Simulation summary

According to DFT-r2SCAN, Ru2Ag [R32, No. 155] has an electronic DOS in a window of about ±0.2 eV centered on the Fermi energy of 1.432 states/eV per atom, a direction-averaged ωp of 2.843 eV, a Drude plasma frequency for light polarized in the basal plane of 2.876 eV, an intraband plasma frequency ωp (E ∥ c) of 2.776 eV, an orientationally averaged ρλ figure of merit of 12.86 10⁻¹⁶ Ω m² and a basal-plane resistivity scaling figure of merit (ρ0λ) of 13.02 10⁻¹⁶ Ω m².

At the DFT-r2SCAN level, Ba2NiZn [R3m, No. 160] shows an electronic DOS in a window of about ±0.2 eV centered on the Fermi energy of 0.840 states/eV per atom and a Fermi velocity averaged over the Fermi surface of 2.960 10⁵ m/s.

At the DFT (LDA) level, LaCo4Al3 [R-3m, No. 166] shows an electronic DOS in a window of about ±0.2 eV centered on the Fermi energy of 0.625 states/eV per atom.

At the MN12-SX level, InGa2 [Fd-3m, No. 227] (at the lattice parameters of MgGa2) shows an electronic DOS in a window of about ±0.2 eV centered on the Fermi energy of 0.339 states/eV per atom.

According to DFT (LDA), β-MoNi4 (-1.5% biaxial strain parallel to (001)) has an electronic DOS in a window of about ±0.2 eV centered on the Fermi energy of 1.020 states/eV per atom, a strain energy per atom of 5.224 meV/atom and an average in-plane stress (σxx + σyy)/2 (tensile > 0) of -4.958 GPa.

At the DFT-PBEsol level, Ag4Hg [Immm, No. 71] shows an electronic DOS in a window of about ±0.2 eV centered on the Fermi energy of 0.269 states/eV per atom.

According to DFT-PBEsol, Au4SnIn [Cmmm, No. 65] has an electronic DOS in a window of about ±0.2 eV centered on the Fermi energy of 0.334 states/eV per atom, an arithmetic mean of the Voigt and Reuss shear moduli of 20.03 GPa, a modulus of elasticity (Hill average) of 56.74 GPa, a direction-averaged ωp of 7.362 eV, an orientationally averaged ρλ figure of merit of 10.31 10⁻¹⁶ Ω m² and an isotropic Poisson ratio (VRH) of 0.416.

According to rSCAN, C54-TiSi2 (-1.2% [100] uniaxial strain) has an electronic DOS in a window of about ±0.2 eV centered on the Fermi energy of 0.349 states/eV per atom.

At the DFT (LDA) level, MgTiPt2 [P4/mmm] shows an electronic DOS in a window of about ±0.2 eV centered on the Fermi energy of 0.642 states/eV per atom and a largest single-site spin moment (m_max) of 0.000 μB.

According to r2SCAN+SOC, RhPt2Sn [P4/mmm, No. 123] (-1.2% [110] uniaxial strain) has an electronic DOS in a window of about ±0.2 eV centered on the Fermi energy of 0.593 states/eV per atom, a Fermi velocity averaged over the Fermi surface of 3.051 10⁵ m/s, a strain energy per atom of 1.979 meV/atom and a uniaxial tensile stress (negative in compression) of -3.528 GPa.

At the HISS+SOC level, Ca2Pt3Sn [R-3m, No. 166] shows an electronic DOS in a window of about ±0.2 eV centered on the Fermi energy of 0.319 states/eV per atom.

According to TM, Hf2SnN [P63/mmc, No. 194] (at the lattice parameters of Hf2GeN) has an electronic DOS in a window of about ±0.2 eV centered on the Fermi energy of 0.360 states/eV per atom.

According to DFT (LDA), La2CdCuSi2 [P-6m2] has an electronic DOS in a window of about ±0.2 eV centered on the Fermi energy of 0.818 states/eV per atom.

According to TPSS, PtAg3 [P4/mmm, No. 123] has an electronic DOS in a window of about ±0.2 eV centered on the Fermi energy of 0.373 states/eV per atom and a Fermi velocity averaged over the Fermi surface of 8.509 10⁵ m/s.

At the DFT-r2SCAN level, LuTiSn [P4/nmm] shows an electronic DOS in a window of about ±0.2 eV centered on the Fermi energy of 0.800 states/eV per atom, a direction-averaged ωp of 2.498 eV, a Drude plasma frequency for light polarized in the basal plane of 2.752 eV, an intraband plasma frequency ωp (E ∥ c) of 1.890 eV, an orientationally averaged ρλ figure of merit of 23.63 10⁻¹⁶ Ω m² and a basal-plane resistivity scaling figure of merit (ρ0λ) of 19.28 10⁻¹⁶ Ω m².

According to AM05, Nb3Pd2 [I4/mmm, No. 139] (-3% biaxial strain parallel to (001)) has an electronic DOS in a window of about ±0.2 eV centered on the Fermi energy of 0.740 states/eV per atom.

At the DFT-r2SCAN level, FeB-type HfSi (external pressure of 7.5 GPa) shows an electronic DOS in a window of about ±0.2 eV centered on the Fermi energy of 0.198 states/eV per atom.

At the optB88-vdW level, WFeCoSi [F-43m] shows an electronic DOS in a window of about ±0.2 eV centered on the Fermi energy of 1.025 states/eV per atom, a Fermi velocity averaged over the Fermi surface of 2.324 10⁵ m/s, a spin polarisation near the Fermi level of -20.69 % and a largest single-site spin moment (m_max) of 1.286 μB.

At the OFR2 level, TaV2C [P63/mmc, No. 194] shows an electronic DOS in a window of about ±0.2 eV centered on the Fermi energy of 1.045 states/eV per atom.

At the BEEF-vdW level, Ta6O [C2/m, No. 12] (external pressure of 20 GPa) shows an electronic DOS in a window of about ±0.2 eV centered on the Fermi energy of 0.501 states/eV per atom.

At the TASK level, Au4Al3 [I4/mmm, No. 139] (under +1.8% shear between [110] and [001]) shows an electronic DOS in a window of about ±0.2 eV centered on the Fermi energy of 0.126 states/eV per atom.

According to BLYP, Hf2AlSiGe [Imm2] has an electronic DOS in a window of about ±0.2 eV centered on the Fermi energy of 0.431 states/eV per atom.

At the DFT-HSE06 level, D022 MoNi3 shows an electronic DOS in a window of about ±0.2 eV centered on the Fermi energy of 0.523 states/eV per atom, a Fermi velocity averaged over the Fermi surface of 4.521 10⁵ m/s, an arithmetic mean of the Voigt and Reuss shear moduli of 101.5 GPa, a modulus of elasticity (Hill average) of 269.3 GPa, an elastic stiffness coefficient c11 of 352.0 GPa and an elastic stiffness coefficient c12 of 234.3 GPa.

According to DFT-PBEsol, Ba2Mg3Si [R-3m, No. 166] has an electronic DOS in a window of about ±0.2 eV centered on the Fermi energy of 0.666 states/eV per atom, an arithmetic mean of the Voigt and Reuss shear moduli of 19.52 GPa, a modulus of elasticity (Hill average) of 48.55 GPa, an elastic stiffness coefficient c11 of 59.49 GPa, an elastic stiffness coefficient c12 of 21.94 GPa and an elastic stiffness coefficient c13 of 17.27 GPa.